| Crystal | Space group | Functional | Remark | Enthalpy of mixing ΔH_mix from the C2/m end members PdNb₂Se₆ and PdNb₂Te₆ [meV/atom] |
|---|---|---|---|---|
| monoclinic PdNb₂Te₄Se₂ | No. 8 | HISS | doubtful: it includes the strain energy of another functional's geometry | 3.902 |